First-principles data

The reaction Cu* + Cl* + CF3COOH(g) → Cu(CF3COO)* + HCl(g) at a top Cu atom (originally bonded to 3 Cl) on CuCl(110) (1.60 nm² cell) was studied in rev-vdW-DF2//r²SCAN+rVV10 (remark: not checked against measurements; the whole slab distorted, so it may not be the real surface), where its reaction energy of the ligand's uptake equals 0.57 eV.

The reaction Hf(Me2amd)2* + F* + H(Me2amd)(g) → Hf(Me2amd)3* + HF(g) (Me2amd = N,N'-dimethylacetamidinate) at a top Hf atom (originally bonded to 6 F; already out on the surface, 6.3 Å from its lattice site) on F-terminated m-HfO₂(1̄11) (18.3 F nm⁻²) (in a rebuilt form of the surface, 1.31 nm² cell) was studied in r²SCAN+rVV10 (remark: not checked against measurements; includes a rearrangement of the surface; the surface has many rebuilt forms, and lower ones may exist; the surface is metastable, as it has a lower form), where its reaction energy of the ligand's uptake equals 0.49 eV.

Within r²SCAN+rVV10, the reaction Sn* + THF(g) → Sn(THF)* at a top Sn atom (originally bonded to 6 F) on SnF4(001) (1.65 nm² cell) (remark: not checked against measurements) is found to have a reaction energy of the ligand's uptake of -1.45 eV.

Within r²SCAN+rVV10, the reaction Zn* + PMe3(g) → Zn(PMe3)* at the added Zn atom (originally bonded to 5 F) on ZnF2(110) with one added ZnF2 unit (1.65 nm² cell) (remark: not checked against measurements; a state may be metastable) is found to have a reaction energy of the ligand's uptake of -2.00 eV.

The reaction Mn* + Cl* + iPrOH(g) → Mn(OiPr)* + HCl(g) at a top Mn atom (originally bonded to 5 Cl) on MnCl₂ surface with (101̄4) orientation (1.58 nm² cell) was studied in r²SCAN+rVV10 (remark: not checked against measurements), where its reaction energy of the ligand's uptake equals 0.48 eV.

Within RPBE//r²SCAN+rVV10, the reaction Fe(hfac)* + F* + Hhfac(g) → Fe(hfac)2* + HF(g) at a top Fe atom (originally bonded to 5 F) on FeF3(01-12) at its fivefold site (1.33 nm² cell) (remark: not checked against measurements; a state may be metastable; crowded by its periodic images) is found to have a reaction energy of the ligand's uptake of 1.79 eV.

The reaction Al(SCH3)* + F* + CH3SH(g) → Al(SCH3)2* + HF(g) at a top Al atom (originally bonded to 3 F and 3 O) on surface-fluorinated α-Al₂O₃(0001), 10.2 F nm⁻² (in a rebuilt form of the surface, 1.37 nm² cell) was studied in r²SCAN+rVV10 (remark: not checked against measurements; the surface has many rebuilt forms, and lower ones may exist), where its reaction energy of the ligand's uptake equals 0.59 eV.